hexagonal Laves phase Co₂Mg, double counting: fixed, kelvin: 600 by r2SCAN+DMFT at 600 K with a fixed double counting -> proportion of states on the magnetic ions at the poorer edge of the DMFT band gap, defined as 0 if the gap is absent or set by a broad band 0.00 %
Cu₂AgO₄ (C2/m), double counting: following, kelvin: 600 by r2SCAN+DMFT at 600 K -> proportion of states on the magnetic ions at the poorer edge of the DMFT band gap, defined as 0 if the gap is absent or set by a broad band 0.00 %
Ni₈Fe₇Ge₈ (F4̄3m), double counting: fixed, kelvin: 600 by r2SCAN+DMFT at 600 K with a fixed double counting -> proportion of states on the magnetic ions at the poorer edge of the DMFT band gap, defined as 0 if the gap is absent or set by a broad band 0.00 %
AlCo₃Fe₂ (P3̄m1), double counting: fixed, kelvin: 600 by r2SCAN+DMFT at 600 K with a fixed double counting -> proportion of states on the magnetic ions at the poorer edge of the DMFT band gap, defined as 0 if the gap is absent or set by a broad band 0.00 %